Formula & Symmetry & Functional & Result \\
\hline
LiNd4AgO8 & Cmmm & r2SCAN shifted to the HSE06 gap & RI at 589 nm (along a) 2.34; refractive index n along [010] at λ = 589 nm 2.00; refractive index n in the crystallographic c direction at λ = 589 nm 2.34 \\
BiCaNa2H & P4/mmm, No. 123 & r2SCAN & Vzz(Na) 0.163 ×10²¹ V/m²; asymmetry parameter of the electric field gradient at Na 0.92; abs(CQ) for Na 0.409 MHz; highest zero-field quadrupole resonance frequency of the Na nuclei 0.232 MHz; Vzz(Ca) 1.93 ×10²¹ V/m²; asymmetry parameter of the electric field gradient at Ca 0.00 \\
MgAs4 & P2_1/c, No. 14 & r2SCAN & hole effective mass mh* at 27° to the [101] axis 0.79 m_0; hole mass mh (⊥ to that direction) 0.30 m_0 \\
UTl2RbI6 & R3, No. 146 & r2SCAN+U shifted to the HSE06 gap & energy at which direct absorption first reaches 1 per micrometre 3.05 eV; calculated absorption onset relative to the band gap 0.06 eV; energy at which direct absorption first reaches 10 per micrometre 3.30 eV; α at 589 nm (direct transitions only) 0.00 per μm; ideal PCE at 0.5 μm absorber thickness (direct transitions only) 3.5 % \\
Bi2Ca4Te & I-42d, No. 122 & r2SCAN+rVV10 & bulk modulus divided by modulus of rigidity 1.62; compressional wave velocity 3.65 km s⁻¹; shear wave velocity 2.13 km s⁻¹; average sound velocity 2.36 km s⁻¹; Debye characteristic temperature 223 K; theoretical minimum κL 0.44 W/mK \\
Na3LiBr4 & Cmmm & r2SCAN+rVV10 & splitting of the top two valence bands 0.00 eV \\
C10H17BN4O5 & P2_1, No. 4 & HSE06 & calculated minimum direct band gap 4.69 eV; calculated electronic band gap Eg with SOC included 4.69 eV \\
Os2Ac5O12 & C2/m, No. 12 & r2SCAN & mean atomic volume 16.5 Å³/atom \\
SnAuPr & P6_3/mmc, No. 194 & r2SCAN & wavelength of the dip in reflectivity 440 nm; reflectance at the dip 37 % \\
MgScY2C & P4/mmm, No. 123 & r2SCAN & net magnetic moment μ 0.07 Bohr magnetons per atom \\
Ag2CaSrBr6 & R3, No. 146 & r2SCAN+rVV10 shifted to the HSE06 gap & long-wavelength refractive index 1.89; high-frequency dielectric constant 3.57; refractive index n (λ = 589 nm) 1.94; birefringence Δn at long wavelengths 0.003; birefringence at 589 nm 0.005; νd 28 \\
Al3Cu6PdLa2 & P2/m, No. 10 & r2SCAN & real part of the dielectric function at 633 nm -5.5; imaginary part of the dielectric function at 633 nm 11 \\
Fe2Li3Cl8 & C2/m, No. 12 & r2SCAN+U & mean Li Bader volume 3.7 Å^3; mean Fe Bader volume 12.2 Å^3; mean Cl Bader volume 30.5 Å^3 \\
PtCo2Ti3 & P4/mmm, No. 123 & r2SCAN & C_abs/V of a small sphere in water (400–700 nm) 9.7 μm²/μm³; C_abs/V of a small sphere in water (700–1350 nm) 7.1 μm²/μm³ \\
TlEuMo2O8 & P4/nnc & r2SCAN & logarithmic volume derivative of the magnetic moment 0.06; inverse volume compressibility 50.7 GPa \\
K2Pd2NpSe4 & C2/m & r2SCAN+rVV10 & band center ε_5f − EF of occupied Np states -0.95 eV; Se 4p electron count per atom (filled states) 4.6; band center ε_4p − EF of occupied Se states -2.94 eV \\